[r2SCAN+rVV10] hexagonal WMoTe4 (P-6m2, hexagonal): unit cell dimension a = 3.544 angstrom, c-axis lattice parameter = 14.26 angstrom, calculated density = 8.458 g/cm³, average nearest-neighbor distance = 2.722 angstrom, avg. distance from Te to its 3 NNs = 2.722 angstrom
[MACE-MPA-0 (machine-learned potential)] monoclinic AgGaSe2O8 (C2/m, monoclinic), -3% biaxial strain in the (001) plane: strain energy = 10.05 meV/atom, average in-plane stress (tensile positive) = -3.643 GPa
[hybrid DFT (HSE06)] monoclinic Y4HfZrN6 (C2/m, monoclinic): compression modulus = 204 GPa
[SevenNet-l3i5 (machine-learned potential)] rhombohedral Ti2SiN (R3m, rhombohedral): frequency of the lowest Γ-point optical mode (negative values denote imaginary frequencies) = 179.8 cm⁻¹